Simulation summary

r²SCAN predicts that Cu substituting for Sc at the Σ3 (112)[1-10] symmetric tilt grain boundary in L1_2 Al3Sc (most favorable segregation site, 1 solute per 1.64 nm²) has a shortest Cu–Al interatomic distance involving the solute of 2.66 Å, a shortest Cu–Sc interatomic distance involving the solute of 2.91 Å, a Bader charge on the Cu solute atom of -0.91 e and a Voronoi volume VV of solute Cu of 17.8 Å^3. r²SCAN gives Al (fcc) sigma-3 (111)[1-10] symmetric tilt grain boundary containing Cu (most favorable segregation site, 1 solute per 0.83 nm²) a shortest Cu–Al interatomic distance involving the solute of 2.78 Å, a Bader charge on the Cu solute atom of -0.82 e and a Voronoi volume VV of solute Cu of 15.3 Å^3. r²SCAN predicts that IrAl (CsCl prototype), Σ5 (310)[001] symmetric tilt GB, Cu on Ir site (most favorable segregation site, 1 solute per 0.85 nm²) has a shortest Cu–Al interatomic distance involving the solute of 2.48 Å, a shortest Cu–Ir interatomic distance involving the solute of 2.54 Å, a Bader charge on the Cu solute atom of -0.48 e and a Voronoi volume VV of solute Cu of 14.3 Å^3. r²SCAN predicts that substitutional Cu on the Al site at the Σ3 (112)[1-10] symmetric tilt grain boundary of CsCl-type NiAl (most favorable segregation site, 1 solute per 0.80 nm²) has a shortest Cu–Al interatomic distance involving the solute of 2.44 Å, a shortest Cu–Ni interatomic distance involving the solute of 2.47 Å, a Bader charge on the Cu solute atom of -0.33 e and a Voronoi volume VV of solute Cu of 12.1 Å^3.